Calculated properties

1. S3SeVW [P3m1, no. 156], neutral vanadium vacancy defect, 24 atoms per supercell: LDA density of states within about 0.4 eV of the Fermi energy 0.373 states/eV per atom
2. Co4NiSi10 [C2/m, no. 12], neutral Ni-on-Si antisite defect (site 1 of 5), 45 atoms per supercell: LDA density of states within about 0.4 eV of the Fermi energy 0.312 states/eV per atom
3. B2 LuIr [Pm-3m], Sc substituting for Lu, 6.25% Sc: GGA-PBEsol (remark: doubtful) density of states within about 0.4 eV of the Fermi energy 0.361 states/eV per atom
4. C3Ge2Si3Sn2 [P3m1, no. 156], As incorporated on the Sn sublattice (3-fold site), sublattice concentration 1/6: GGA-PBE density of states within about 0.4 eV of the Fermi energy 0.194 states/eV per atom